DFT results

MACE-MPA-0 (machine-learned potential) run on ordered Ba0.5Sr0.5ZrO3 (Amm2), under uniaxial strain of -1.5% in the [010] direction finished: volume per atom = 15 Å^3/atom
r²SCAN run on VS2, two-dimensional crystal finished: lowest zone-center optical phonon frequency (negative if imaginary) = 212.5 cm^-1
PBEsol run on Ga6P5As (P3m1), +6.75% shear, axes [0001] and [1-100] (remark: without LO-TO splitting) finished: highest-frequency Γ mode without LO–TO splitting = 379 cm^-1
r²SCAN+rVV10 run on Ni3Au3Sn2 (Amm2) (remark: doubtful: it includes the strain energy of another functional's geometry) finished: E_form = 0.0 eV per atom